First-principles data

r2SCAN+SOC run on rhombohedral Y3Ag3SnS8 (R-3m, #166) (remark: The undoped crystal's own electrons and holes change the coefficient by 10 μV/K or more up to 10¹⁹ per cm³ at 600 K and up to 10²⁰ at 900 K, and the second set's often at heavier doping and lower temperature too. Those values, of which some even have their sign reversed, hang on the gap, and on giving electrons and holes the same relaxation time. r2SCAN usually makes a gap too narrow. HSE06 gives these bands a gap of 1.05 eV) finished: intrinsic charge-carrier density (ni, 300 K) = 5.6e+15 cm^-3, intrinsic charge-carrier density (ni, 600 K) = 1.3e+18 cm^-3, intrinsic charge-carrier density (ni, 900 K) = 1e+19 cm^-3
r2SCAN+SOC run on monoclinic Y3ScS6 (P21/m, #11) finished: intrinsic charge-carrier density (ni, 600 K) = 2.3e+14 cm^-3, intrinsic charge-carrier density (ni, 900 K) = 3.1e+16 cm^-3
r2SCAN+SOC run on monoclinic Sr2Ca3P4 (P21/c, #14) (remark: The undoped crystal's own electrons and holes change the coefficient by 10 μV/K or more up to 10¹⁹ per cm³ at 900 K, and the second set's often at heavier doping and lower temperature too. Those values hang on the gap, and on giving electrons and holes the same relaxation time. r2SCAN usually makes a gap too narrow. HSE06 gives these bands a gap of 1.53 eV) finished: intrinsic charge-carrier density (ni, 600 K) = 1.1e+16 cm^-3, intrinsic charge-carrier density (ni, 900 K) = 7.2e+17 cm^-3
r2SCAN+SOC run on monoclinic SrBiCuOSe2 (P21/m, #11) (remark: The undoped crystal's own electrons and holes change the coefficient by 10 μV/K or more up to 10¹⁸ per cm³ at 600 K and up to 10¹⁹ at 900 K, and the second set's often at heavier doping and lower temperature too. Those values, of which some even have their sign reversed, hang on the gap, and on giving electrons and holes the same relaxation time. r2SCAN usually makes a gap too narrow. HSE06 gives these bands a gap of 1.40 eV) finished: intrinsic charge-carrier density (ni, 600 K) = 7.9e+16 cm^-3, intrinsic charge-carrier density (ni, 900 K) = 2.1e+18 cm^-3
r2SCAN+SOC run on alpha-GeTe (remark: The undoped crystal's own electrons and holes change the coefficient by 10 μV/K or more up to 10¹⁸ per cm³ at 600 K and up to 10¹⁹ at 900 K, and the second set's often at heavier doping and lower temperature too. Those values hang on the gap, and on giving electrons and holes the same relaxation time. r2SCAN usually makes a gap too narrow. HSE06 gives these bands a gap of 0.61 eV) finished: intrinsic charge-carrier density (ni, 300 K) = 3.3e+15 cm^-3, intrinsic charge-carrier density (ni, 600 K) = 7e+17 cm^-3, intrinsic charge-carrier density (ni, 900 K) = 6.4e+18 cm^-3
HSE06+SOC run on monoclinic Cd2Zn2Te3Se (C2, #5) finished: intrinsic charge-carrier density (ni, 900 K) = 1.1e+15 cm^-3
r2SCAN+SOC run on trigonal ErH3 (P-3c1, #165) (remark: The undoped crystal's own electrons and holes change the coefficient by 10 μV/K or more up to 10¹⁹ per cm³ at 300 K, up to 10²⁰ at 600 K and up to 10²⁰ at 900 K, and the second set's often at heavier doping and lower temperature too. Those values hang on the gap, and on giving electrons and holes the same relaxation time. r2SCAN can close a real gap. In the DFT code and without spin-orbit coupling, HSE06 gives these bands a gap of 0.15 eV) finished: intrinsic charge-carrier density (ni, 300 K) = 1.3e+19 cm^-3, intrinsic charge-carrier density (ni, 600 K) = 2.7e+19 cm^-3, intrinsic charge-carrier density (ni, 900 K) = 4.2e+19 cm^-3
r2SCAN+SOC run on orthorhombic TiRhAs (Pnma, #62) (remark: The undoped crystal's own electrons and holes change the coefficient by 10 μV/K or more up to 10²¹ per cm³ at 300 K, up to 10²¹ at 600 K and up to 10²¹ at 900 K, and the second set's often at heavier doping and lower temperature too. Those values hang on the overlap, and on giving electrons and holes the same relaxation time. r2SCAN can close a real gap. HSE06 gives these bands no gap) finished: intrinsic charge-carrier density (ni, 300 K) = 1.7e+20 cm^-3, intrinsic charge-carrier density (ni, 600 K) = 3.6e+20 cm^-3, intrinsic charge-carrier density (ni, 900 K) = 6.7e+20 cm^-3
HSE06+SOC run on half-Heusler YPdSb (F-43m, #216) finished: intrinsic charge-carrier density (ni, 300 K) = 3.2e+16 cm^-3, intrinsic charge-carrier density (ni, 600 K) = 2.2e+18 cm^-3, intrinsic charge-carrier density (ni, 900 K) = 1.2e+19 cm^-3
r2SCAN+SOC run on monoclinic AgBiO2 (P21/m, #11) finished: intrinsic charge-carrier density (ni, 900 K) = 2e+16 cm^-3
r2SCAN+SOC run on orthorhombic In5As3S3 (Pmm2, #25) (remark: The undoped crystal's own electrons and holes change the coefficient by 10 μV/K or more up to 10¹⁸ per cm³ at 900 K, and the second set's often at heavier doping and lower temperature too. Those values hang on the gap, and on giving electrons and holes the same relaxation time. r2SCAN usually makes a gap too narrow. HSE06 gives these bands a gap of 0.98 eV) finished: intrinsic charge-carrier density (ni, 600 K) = 2e+16 cm^-3, intrinsic charge-carrier density (ni, 900 K) = 3.4e+17 cm^-3
HSE06+SOC run on La2GeI2 (P-3m1) finished: intrinsic charge-carrier density (ni, 300 K) = 7.1e+14 cm^-3, intrinsic charge-carrier density (ni, 600 K) = 6e+17 cm^-3, intrinsic charge-carrier density (ni, 900 K) = 7.9e+18 cm^-3
r2SCAN+SOC run on MgCd4Te5 (R3m) finished: intrinsic charge-carrier density (ni, 600 K) = 1.3e+14 cm^-3, intrinsic charge-carrier density (ni, 900 K) = 1.2e+16 cm^-3
r2SCAN+SOC run on Li2MgSi (P-43m) (remark: The undoped crystal's own electrons and holes change the coefficient by 10 μV/K or more up to 10¹⁹ per cm³ at 600 K and up to 10²⁰ at 900 K, and the second set's often at heavier doping and lower temperature too. Those values hang on the gap, and on giving electrons and holes the same relaxation time. r2SCAN usually makes a gap too narrow. HSE06 gives these bands a gap of 0.49 eV) finished: intrinsic charge-carrier density (ni, 300 K) = 5.4e+16 cm^-3, intrinsic charge-carrier density (ni, 600 K) = 4.5e+18 cm^-3, intrinsic charge-carrier density (ni, 900 K) = 2.5e+19 cm^-3
r2SCAN+SOC run on tetragonal Cu2WTe4 (I-42m, #121) (remark: The undoped crystal's own electrons and holes change the coefficient by 10 μV/K or more up to 10¹⁸ per cm³ at 600 K and up to 10¹⁹ at 900 K, and the second set's often at heavier doping and lower temperature too. Those values hang on the gap, and on giving electrons and holes the same relaxation time. r2SCAN usually makes a gap too narrow. HSE06 gives these bands a gap of 0.95 eV) finished: intrinsic charge-carrier density (ni, 300 K) = 1.2e+14 cm^-3, intrinsic charge-carrier density (ni, 600 K) = 2.5e+17 cm^-3, intrinsic charge-carrier density (ni, 900 K) = 4.8e+18 cm^-3
r2SCAN+SOC run on orthorhombic In3AlF6 (Fmmm, #69) (remark: The undoped crystal's own electrons and holes change the coefficient by 10 μV/K or more up to 10¹⁸ per cm³ at 900 K, and the second set's often at heavier doping and lower temperature too. Those values hang on the gap, and on giving electrons and holes the same relaxation time. r2SCAN usually makes a gap too narrow. HSE06 gives these bands a gap of 1.75 eV) finished: intrinsic charge-carrier density (ni, 600 K) = 6.3e+14 cm^-3, intrinsic charge-carrier density (ni, 900 K) = 7.5e+16 cm^-3
HSE06+SOC run on cubic Li3Ag2Ge3 (Pn-3m, #224) finished: intrinsic charge-carrier density (ni, 300 K) = 7.6e+20 cm^-3, intrinsic charge-carrier density (ni, 600 K) = 8.5e+20 cm^-3, intrinsic charge-carrier density (ni, 900 K) = 9.8e+20 cm^-3
r2SCAN+SOC run on wurtzite InN (remark: The undoped crystal's own electrons and holes change the coefficient by 10 μV/K or more up to 10¹⁹ per cm³ at 300 K, up to 10²⁰ at 600 K and up to 10²⁰ at 900 K, and the second set's often at heavier doping and lower temperature too. Those values, of which some even have their sign reversed, hang on the gap, and on giving electrons and holes the same relaxation time. r2SCAN usually makes a gap too narrow. HSE06 gives these bands a gap of 0.68 eV) finished: intrinsic charge-carrier density (ni, 300 K) = 4.3e+17 cm^-3, intrinsic charge-carrier density (ni, 600 K) = 3e+18 cm^-3, intrinsic charge-carrier density (ni, 900 K) = 8.8e+18 cm^-3
r2SCAN+SOC run on tetragonal TlInTe2 (I4/mcm) (remark: The undoped crystal's own electrons and holes change the coefficient by 10 μV/K or more up to 10¹⁸ per cm³ at 600 K and up to 10¹⁹ at 900 K, and the second set's often at heavier doping and lower temperature too. Those values hang on the gap, and on giving electrons and holes the same relaxation time. r2SCAN usually makes a gap too narrow. HSE06 gives these bands a gap of 0.84 eV) finished: intrinsic charge-carrier density (ni, 300 K) = 3.9e+13 cm^-3, intrinsic charge-carrier density (ni, 600 K) = 7e+16 cm^-3, intrinsic charge-carrier density (ni, 900 K) = 1.2e+18 cm^-3
HSE06+SOC run on orthorhombic BaCuScS3 (Cmcm, #63) finished: intrinsic charge-carrier density (ni, 900 K) = 1.3e+15 cm^-3
HSE06+SOC run on ZnGaAlTe3Se (P1) finished: intrinsic charge-carrier density (ni, 900 K) = 3.2e+14 cm^-3
r2SCAN+SOC run on monoclinic Sb2Se3 (P21/m, #11) (remark: The undoped crystal's own electrons and holes change the coefficient by 10 μV/K or more up to 10¹⁸ per cm³ at 600 K and up to 10¹⁹ at 900 K, and the second set's often at heavier doping and lower temperature too. Those values hang on the gap, and on giving electrons and holes the same relaxation time. r2SCAN usually makes a gap too narrow. HSE06 gives these bands a gap of 0.42 eV) finished: intrinsic charge-carrier density (ni, 300 K) = 3.3e+16 cm^-3, intrinsic charge-carrier density (ni, 600 K) = 1.2e+18 cm^-3, intrinsic charge-carrier density (ni, 900 K) = 6.6e+18 cm^-3
r2SCAN+SOC run on monoclinic MgPTe3 (C2/m, #12) (remark: The undoped crystal's own electrons and holes change the coefficient by 10 μV/K or more up to 10¹⁸ per cm³ at 900 K, and the second set's often at heavier doping and lower temperature too. Those values hang on the gap, and on giving electrons and holes the same relaxation time. r2SCAN usually makes a gap too narrow. HSE06 gives these bands a gap of 1.44 eV) finished: intrinsic charge-carrier density (ni, 600 K) = 4.6e+15 cm^-3, intrinsic charge-carrier density (ni, 900 K) = 2.9e+17 cm^-3
r2SCAN+SOC run on half-Heusler TiPtSn (F-43m, #216) (remark: The undoped crystal's own electrons and holes change the coefficient by 10 μV/K or more up to 10¹⁸ per cm³ at 600 K and up to 10¹⁹ at 900 K, and the second set's often at heavier doping and lower temperature too. Those values hang on the gap, and on giving electrons and holes the same relaxation time) finished: intrinsic charge-carrier density (ni, 600 K) = 7.6e+16 cm^-3, intrinsic charge-carrier density (ni, 900 K) = 2.8e+18 cm^-3
r2SCAN+SOC run on tetragonal BaPt2S3 (P41212, #92) (remark: The undoped crystal's own electrons and holes change the coefficient by 10 μV/K or more up to 10¹⁸ per cm³ at 900 K, and the second set's often at heavier doping and lower temperature too. Those values hang on the gap, and on giving electrons and holes the same relaxation time. r2SCAN usually makes a gap too narrow. HSE06 gives these bands a gap of 2.06 eV) finished: intrinsic charge-carrier density (ni, 600 K) = 1.8e+15 cm^-3, intrinsic charge-carrier density (ni, 900 K) = 2e+17 cm^-3
r2SCAN+SOC run on orthorhombic BaLaAgSe3 (Cmcm, #63) finished: intrinsic charge-carrier density (ni, 900 K) = 1.3e+15 cm^-3
HSE06+SOC run on rhombohedral TlBiS2 (R-3m, #166) finished: intrinsic charge-carrier density (ni, 300 K) = 6.6e+15 cm^-3, intrinsic charge-carrier density (ni, 600 K) = 3.3e+17 cm^-3, intrinsic charge-carrier density (ni, 900 K) = 2.1e+18 cm^-3
r2SCAN+SOC run on rhombohedral Ge4Te3Se (R3m, #160) (remark: The undoped crystal's own electrons and holes change the coefficient by 10 μV/K or more up to 10¹⁹ per cm³ at 600 K and up to 10²⁰ at 900 K, and the second set's often at heavier doping and lower temperature too. Those values hang on the gap, and on giving electrons and holes the same relaxation time. r2SCAN usually makes a gap too narrow. HSE06 gives these bands a gap of 0.42 eV) finished: intrinsic charge-carrier density (ni, 300 K) = 7.7e+16 cm^-3, intrinsic charge-carrier density (ni, 600 K) = 3.4e+18 cm^-3, intrinsic charge-carrier density (ni, 900 K) = 1.6e+19 cm^-3
HSE06+SOC run on rhombohedral Sb4Se3 (R-3m, #166) finished: intrinsic charge-carrier density (ni, 300 K) = 3.7e+18 cm^-3, intrinsic charge-carrier density (ni, 600 K) = 1.9e+19 cm^-3, intrinsic charge-carrier density (ni, 900 K) = 5.2e+19 cm^-3
r2SCAN+SOC run on monoclinic InSe finished: intrinsic charge-carrier density (ni, 600 K) = 1.6e+14 cm^-3, intrinsic charge-carrier density (ni, 900 K) = 2.4e+16 cm^-3
r2SCAN+SOC run on monoclinic Cd2Sn2Sb3P (C2, #5) (remark: The undoped crystal's own electrons and holes change the coefficient by 10 μV/K or more up to 10¹⁸ per cm³ at 300 K, up to 10¹⁹ at 600 K and up to 10²⁰ at 900 K, and the second set's often at heavier doping and lower temperature too. Those values, of which some even have their sign reversed, hang on the gap, and on giving electrons and holes the same relaxation time. r2SCAN usually makes a gap too narrow. HSE06 gives these bands a gap of 0.26 eV) finished: intrinsic charge-carrier density (ni, 300 K) = 2.7e+17 cm^-3, intrinsic charge-carrier density (ni, 600 K) = 1.5e+18 cm^-3, intrinsic charge-carrier density (ni, 900 K) = 5.3e+18 cm^-3
HSE06+SOC run on monoclinic Cd2Sn2As3P (C2, #5) finished: intrinsic charge-carrier density (ni, 300 K) = 6.9e+13 cm^-3, intrinsic charge-carrier density (ni, 600 K) = 3.5e+16 cm^-3, intrinsic charge-carrier density (ni, 900 K) = 4e+17 cm^-3